DD-PBE0 on HSE06 geometries run on cubic Y2O3 (Ia-3), Ni on Y's site, charge -2, spin 1/2, on the Y site with 6 O at a mean 2.28 Å, about C1 symmetry finished: integrated spin density summed over all Ni sites = 1.02 electrons, integrated spin density summed over all O sites = 0.01 electrons, integrated spin density summed over all Y sites = -0.03 electrons
HSE06 on r2SCAN geometries run on Si (Fd-3m), B on Si's site at the Frank partial of vacancy type, Burgers vector 1/3⟨111⟩, line along ⟨110⟩, fault plane (111), core structure: 5/7 ring, with every atom fourfold, one defect per 15.4 Å of line (remark: the same calculation in r2SCAN missed its lab check) finished: binding energy to the dislocation (positive = attractive) at a Fermi level 0.17 eV above the VBM = 0.74 eV, binding energy to the dislocation (positive = attractive) at a Fermi level 0.92 eV above the VBM = 0.74 eV
r2SCAN+rVV10 run on sphalerite-structure Al0.75Sc0.25N:(Zn,Zr) with 4.17 at.% Zn and 4.17 at.% Zr relative to all cations, cell and ions relaxed to zero stress, single Al32Sc12Zr2Zn2N48 SQS cell finished: effective number of nearest neighbors of Zr = 4.0, mean bond length around Zr = 2.063 Å, effective number of nearest neighbors of N = 3.8, mean bond length around N = 1.945 Å
DFT-PBEsol run on pristine Ru(0001) slab, band of the symmetric N-C stretch of CH3 bonded to N (4 modes per cell) at the reacting site after the step Hf(NMe2)4 → Hf(NMe2)3* + NMe2*, 1.0 nm² supercell (remark: not checked against measurements; the product may have lower forms) finished: infrared intensity I⊥ (per cell, field perpendicular to the surface plane) = 39 km/mol
HSE06 on r2SCAN geometries run on amorphous indium-gallium oxide (2:1 In:Ga), O atom (bonded to 4 In at 2.07 to 2.44 Å), non-defective cell, melt-quench realization 6 (remark: such values missed their lab check; a learned potential made the glass) finished: ¹⁷O quadrupolar coupling constant C_Q = 3.44 MHz
HSE06 on r2SCAN geometries run on amorphous indium-zinc oxide (5:1 In:Zn), Zn atom (bonded to 4 O at 1.92 to 2.05 Å), non-defective cell, melt-quench realization 4 (remark: such values missed their lab check; a learned potential made the glass) finished: nuclear quadrupole coupling constant C_Q of ⁶⁷Zn = 17.5 MHz
PBEsol on HSE06 geometries run on zinc-blende GaAs (F-43m), interstitial Fe, charge +2, spin 2, about C3v symmetry, nucleus: As with 1 Fe at 2.48 Å and 4 Ga at 2.51 to 2.55 Å, 2.48 Å from the atom with the most spin, mean of 3 alike (remark: the isotropic part lacks core polarization; in a test radical the isotropic part was over 25% off the all-electron value) finished: A_iso(⁷⁵As) = 5.14 MHz, ⁷⁵As anisotropic hyperfine constant b (A∥ = a + 2b) = 4.80 MHz
r2SCAN on HSE06 geometries run on m-HfO2, complex of yttrium incorporated on the hafnium sublattice and tantalum incorporated on the hafnium sublattice, charge +1, spin 1/2, about C1 symmetry, nucleus: O with 3 Hf at 2.06 to 2.17 Å, 2.6 Å from the atom with the most spin finished: ¹⁷O nuclear quadrupole coupling e²Qq/h = -1.90 MHz, local spin population from Voronoi analysis = 0.126 electrons
r2SCAN+rVV10 on rescaled rev-vdW-DF2 geometries run on H in-diffusion at the ferromagnetic Co(0001) surface, initial state: most stable surface site, final state: most stable subsurface site down to 2.15 Å, moving atom: the most weakly adsorbed of 5 H per cell (10.5 nm⁻²), others remain adsorbed (remark: not checked against measurements) finished: energy barrier for the entire pathway, neglecting zero-point vibrational energy = 0.85 eV
HSE06 ΔSCF on r2SCAN+rVV10 geometries run on dried amorphous SiO2 substrate with exposed, strained silicon sites and 1.4 × 10¹⁴ free OH groups per cm², C atom (bonded to 3 H and N; one of 8 alike) of intact adsorbed Zr(NMe2)4, areal coverage of 0.69 per square nanometer (remark: its lab check passed, but had no case like this; one small patch, and a learned potential made the glass; the surface is metastable, as it has a lower form) finished: C 1s binding energy (referenced to the vacuum level of the adsorbate-free surface, calibrated to one measured line) = 291.74 eV
DFT-r2SCAN run on La at the Mo/α-Al2O3 coincidence phase boundary, (110) plane of Mo against the Al-terminated (0001) plane of α-Al2O3, A = 0.77 nm² per solute, coincidence lattice of 11:4 surface meshes, azimuthal rotation 7.1°, Al2O3 strained by 2.4% and -3.9% (remark: not checked against measurements; an idealized interface, with no sites tried inside the Al2O3; the cell's two interfaces act on each other across the thin layer; a lower, rearranged form isn't counted) finished: E_seg at the most favorable segregation site, relative to a substitutional site in bulk Mo (negative if bound) = -4.00 eV
one-shot HSE06 on r2SCAN+rVV10 orbitals and geometries run on freestanding AlN thin film with (11-20) orientation and 10 cation layers derived from the wurtzite structure (P63mc), after adsorption of 4 H2O per 27 Å² on each of the two surfaces (remark: not checked against measurements; some molecules are loosely bound and turn easily; sensitive to the arrangement of H; the k-mesh can miss a band edge) finished: mean electron affinity χ of the two faces, referenced to the bulk conduction band minimum = 0.95 eV
DFT-HSE06 run on antiferrodistortive SrTiO3, rhodium incorporated on the titanium sublattice, charge +1, spin 1, about C1 symmetry, nucleus: Sr with 12 O at 2.66 to 2.86 Å, 3.38 Å from the atom with the most spin (remark: some of the distortion may be the host's own; the isotropic part lacks core polarization) finished: ⁸⁷Sr principal hyperfine coupling constant of smallest magnitude = -0.52 MHz, intermediate-magnitude principal value of the ⁸⁷Sr hyperfine tensor = -0.60 MHz, ⁸⁷Sr hyperfine principal component Azz (largest in magnitude) = -1.31 MHz
RPBE//r2SCAN+rVV10 run on Ge(111), with one H on each top Ge atom, etch step (*Ge)SiHCl2 → *GeH + SiCl2(g) (SiCl2 leaving), 1.25 nm² cell (remark: r2SCAN+rVV10 missed its lab check on barriers) finished: activation energy = 1.91 eV, ΔE_overall (maximum of later-state minus earlier-state energy, incl. desorption) = 1.91 eV
r2SCAN on HSE06 geometries run on HfZrO4 (Pc), F on O's site next to Y on Zr's site, polar orthorhombic phase, Hf and Zr in alternate (001) planes, charge -1, spin 1/2, on the O site with 1 Hf and 2 Zr at a mean 2.11 Å, about C1 symmetry, nucleus: O with 2 Hf at 2.14 to 2.18 Å and 2 Zr at 2.14 to 2.18 Å, 2.18 Å from the atom with the most spin (remark: this charge is never the stable one; in a test radical the isotropic part was over 25% off the all-electron value) finished: isotropic ¹⁷O hyperfine constant A_iso = -6.81 MHz, ¹⁷O anisotropic HFCC A_aniso (A∥ = A_iso + 2A_aniso) = -6.34 MHz
RPBE run on Si3N4 (P31c), α-Si3N4-type, tension along [0001] under uniaxial stress (remark: not checked against measurements) finished: engineering strain corresponding to the ideal tensile strength = 25 %
PBE0-D3(BJ) on r2SCAN+rVV10 geometries run on amorphous Nb2O5, reaction Nb-O + CH3OH → Nb-OCH3 + H-O of one molecule with one Nb-O bond, at one 2.05 Å bond picked as typical, with the attacked Nb bonded to 7 O, and the leaving O to 2 Nb at an angle of 110° to the bond (remark: a learned potential made the glass; the attacked bond doesn't fully break) finished: calculated band gap Eg at Γ for the transition structure = 4.80 eV, calculated supercell band gap at Γ in the product state = 4.54 eV
rev-vdW-DF2 run on SiHCl3* → SiHCl2* + Cl* step on Co/Si-terminated CoSi(100) carrying 2.6 preadsorbed acetylacetonate (acac) ligands per nm², 1.56 nm² cell, acac: acetylacetonate (remark: not checked against measurements) finished: reaction energy with each species adsorbed separately = -0.70 eV
r2SCAN+rVV10//rev-vdW-DF2 run on the reaction HfF* → Hf* + F* on Hf/N-terminated HfN(100) (remark: this method puts whole depositions too far uphill) finished: reaction energy with each species adsorbed separately = 0.53 eV
r2SCAN+rVV10 run on isolated slab with 6 metal-atom layers built from bulk P21/c ZrO2 in the (001) orientation, 2×1 in-plane supercell, bare slab, 1 Al replacing Zr plus 1 F replacing O in a 54 Å² cell, dopants in the topmost cation layer (remark: not checked against measurements) finished: mean Al ECoN = 3.9, mean Al bond distance = 1.787 Å, mean Al Bader charge = 2.47 e, mean number of cations bound to F = 1, mean F bond distance = 1.920 Å, mean F Bader charge = -0.71 e
DFT-HSE06 run on gallium vacancy near the interface of HfO2 with the (0001) surface of GaN, 4.2 Å deep in GaN from interface 2, the N-polar (000-1) face of GaN in contact with HfO2, 4-fold N coordinated (remark: one site in one model; the defect moves or rebonds away from this site; includes a wider rearrangement of the stack; this method missed its lab check; includes rebonding) finished: offset ΔQ of the potential energy minima in the configuration coordinate diagram, +3/-1 = 21.5 amu^½ Å
DFT-r2SCAN run on Al on Si's site near the interface of SiO2 on the polar faces of 4H-SiC, 3.2 Å into the 4H-SiC from interface 1, the Si face, (0001), of 4H-SiC against SiO2 (remark: one site in one model; shallow levels aren't counted) finished: charge state stable throughout the bandgap of 4H-SiC = -1 e
DFT-r2SCAN run on an extra Ni atom in amorphous GeO2, charge +2, mean over cells' lowest sites (remark: a learned potential made the glass) finished: atoms-in-molecules (AIM) charge on Ni = 1.35 e, total magnetisation = 2 Bohr magnetons
DFT-r2SCAN run on amorphous indium-gallium oxide (3:1 In:Ga), H atom (neighbours Ga at 1.65 Å (which has 4 O), In at 1.81 Å (5 O); nearest O at 2.44 and 2.47 Å; H at 2.08 Å) at an O vacancy holding two H (charge 0; as two H on metals; the missing O was bonded to 3 In and 1 Ga; nearest metals Ga at 2.1 Å, In at 2.2 Å, In at 2.2 Å, In at 2.3 Å and In at 3.6 Å) (remark: such values missed their lab check, which had only other elements; a learned potential made the glass) finished: ²H quadrupole coupling C_Q (eQV_zz/h) = 0.081 MHz, electric field gradient asymmetry parameter = 0.31
RPBE//rev-vdW-DF2 run on the reaction NHNH* → NHN* + H* on Ir(100) finished: activation energy from the adsorbed reactant = 1.14 eV, TS energy vs. gas-phase reactant = -1.12 eV
r2SCAN ΔSCF on r2SCAN+rVV10 geometries run on bare Mo(110), Si atom (bonded to 4 Mo of the surface) of reacted SiI4 (split into Si (on Mo) and 4 × I (on Mo)), coverage 0.89 per nm² (remark: not checked against measurements; other products may be lower) finished: shift in Si 2p3/2 core ionisation energy (binding energy plus adsorbate-free surface work function) relative to silicon attached to 4 I in SiI4 gas = -6.06 eV, Si 2p3/2 binding-energy shift excluding final-state relaxation, with the pre-adsorption surface work function added (reference: Si bonded to 4 I in gas-phase SiI4) = -3.30 eV, final-state (FS) term of the Si 2p3/2 CLS (ref. Si bound to 4 I in SiI4 gas, adsorbate-free surface WF added) = -2.76 eV
HSE06 on r2SCAN geometries run on amorphous In-Ga-Zn-O (In:Ga:Zn = 2:3:1), Ga atom (bonded to 5 O at 1.86 to 2.33 Å), non-defective cell, melt-quench realization 4 (remark: such values missed their lab check; a learned potential made the glass) finished: ⁷¹Ga QCC (C_Q) = -9.7 MHz
LAK on r2SCAN geometries run on amorphous In-Ga-Zn-O (In:Ga:Zn = 4:2:3), O atom (bonded to 1 In, 1 Ga and 1 Zn; 2.41 Å from the defect) at interstitial H (charge +1; as a hydroxyl; nearest metals In at 2.6 Å, In at 2.7 Å, In at 2.8 Å, In at 2.9 Å and Ga at 3.1 Å) (remark: such values missed their lab check; a learned potential made the glass) finished: ¹⁷O quadrupolar coupling constant C_Q = 4.62 MHz
DFT-PBEsol run on diffusion of the pair of substitutional Cu and a vacancy on Ti sites along the Σ3 (112)[1-10] symmetric tilt grain boundary in rock-salt TiN (remark: not checked against measurements) finished: migration activation energy Ea,m parallel to [1-10] = 2.93 eV, migration activation energy Ea,m parallel to [11-1] = 4.27 eV, excess migration barrier over bulk for the easiest direction = -0.07 eV, migration barrier in the easiest direction minus the bulk's, plus the segregation energy = -1.87 eV
DFT-r2SCAN run on amorphous In-Ga-Zn-O (In:Ga:Zn = 1:4:1), O atom (bonded to 1 In and 2 Ga at 1.82 to 2.14 Å), non-defective cell, melt-quench realization 6 (remark: such values missed their lab check; a learned potential made the glass) finished: ¹⁷O quadrupolar coupling constant C_Q = 6.11 MHz, electric field gradient asymmetry parameter = 0.40
DFT-r2SCAN run on amorphous gallium-zinc oxide (2:1 Ga:Zn), O atom (bonded to 2 Ga and 1 Zn; 2.34 Å from the defect) at interstitial H (charge -1; as a hydroxyl; nearest metals Ga at 2.4 Å, Ga at 2.6 Å, Ga at 2.9 Å, Zn at 3.0 Å and Ga at 3.1 Å) (remark: not checked against measurements; a learned potential made the glass; metals trap two of the electrons; without the cell's charged background, about 0.2 eV higher per unit of positive charge; with the core hole its sign may differ) finished: initial-state O 1s core-level shift (CLS) from the mean O binding energy in the defect-free film = -0.08 eV, initial-state O 1s core-level shift (CLS) from the same atom's binding energy in the pristine structure = -0.65 eV
ωB97M(2) with measured sublimation enthalpies and rev-vdW-DF2's formation energy of the solid run on the reaction NiCp(NO)(g) + 2 Al(CH3)3(g) + H2(g) → NiAl(s) + AlCp(g) + CO(g) + 1/2 N2(g) + 5 CH4(g) (remark: the same calculation in ωB97M-V missed its lab check) finished: enthalpy change of the reaction at 298 K = -4.17 eV